Calculated properties

r²SCAN+rVV10 gives a-Se$_{39}$S$_{31}$Ge$_{23}$P$_7$ (remark: a learned potential made the glass) a density of 3.41 g cm⁻³.
r²SCAN+rVV10 predicts that amorphous Al51Ge28Zr21 oxide (remark: a learned potential made the glass) has a density of 4.118 g cm⁻³, an elastic modulus (E) of 126.979 GPa, an average cation coordination number of 4.995, a mean nearest-neighbour bond distance of 1.896 angstrom and an energy of formation of -2.852 eV/atom.
r2SCAN gives Co$_{74}$Fe$_{11}$Y$_{10}$B$_5$ metallic glass (remark: a learned potential made the glass) a density of 7.81 g cm⁻³.
r2SCAN predicts that Mo$_{56}$Ni$_{32}$Nb$_{12}$ metallic glass (remark: a learned potential made the glass) has a density of 9.58 g cm⁻³.
r²SCAN+rVV10 predicts that a-ZrO$_2$-GeO$_2$ (48 mol% GeO$_2$, balance ZrO$_2$) (remark: a learned potential made the glass) has a density of 4.841 g cm⁻³, an elastic modulus (E) of 98.538 GPa, an average cation coordination number of 5.470, a mean nearest-neighbour bond distance of 1.992 angstrom and an energy of formation of -2.718 eV/atom.
r²SCAN+rVV10 gives a-SrO-SiO$_2$-Al$_2$O$_3$ (molar ratio 44.7:37.6:17.6) (remark: a learned potential made the glass) a density of 3.498 g cm⁻³, an elastic modulus (E) of 71.637 GPa, an average cation coordination number of 5.136, a mean nearest-neighbour bond distance of 2.148 angstrom and an energy of formation of -3.227 eV/atom.
a learned potential gives a-Si$_{0.87}$Sc$_{0.13}$O$_{1.34}$N$_{0.4}$ a density of 2.620 g cm⁻³, a number density (ρ$_N$) of 75.410 atoms/nm³ and an average cation coordination number of 4.171.
r2SCAN predicts that Zr$_{56}$B$_{25}$Ir$_{14}$Si$_5$ metallic glass (remark: a learned potential made the glass) has a density of 7.92 g cm⁻³.